Computed values

crystal & space group & system & theory & remark & result \\
\hline
Sc6Ru4FeCo & #123 & superlattice period 1 + 1 & AM05 & - & spin polarisation in the vicinity of the Fermi level -22.25 %; largest on-site spin moment 1.696 μB \\
HfTiCl6 & #162 & - & r2SCAN+D3(BJ) & doubtful: the k-mesh, or the interpolation on it, may be too coarse & spin polarisation in the vicinity of the Fermi level 69.47 %; largest on-site spin moment 0.589 μB \\
NaLiTiCrSe4 & #3 & superlattice period 2 + 2 & PBEsol & - & spin polarisation in the vicinity of the Fermi level 58.95 %; largest on-site spin moment 2.924 μB \\
full-Heusler MnFe2Si & - & - & rMS-RPBEl & doubtful: the average over energy may be far from the value at the Fermi level itself, and can even change the other way & spin polarisation in the vicinity of the Fermi level 97.21 % \\
FePt4Pd3 & #139 & - & PBEsol & - & spin polarisation in the vicinity of the Fermi level -13.67 %; largest on-site spin moment 3.210 μB \\
Cr4CoRh & #51 & superlattice period 2 + 2 & TM & - & spin polarisation in the vicinity of the Fermi level -0.38 %; largest on-site spin moment 1.150 μB \\
post-perovskite calcium iridate & - & - & PBEsol & doubtful & spin polarisation in the vicinity of the Fermi level -5.39 % \\
Er2BiSe & #166 & - & PBEsol & - & spin polarisation in the vicinity of the Fermi level -92.21 %; largest on-site spin moment 2.419 μB \\